Simulation summary

Li-Ir compound LiIr<sub>3</sub> (#44), (100) face, 4.0 Å slab by DFT (PBEsol) => mean distance to the nearest neighbour 2.517 Å, distance between the film's outermost nuclei 3.293 Å, shortest distance between two atoms 2.403 Å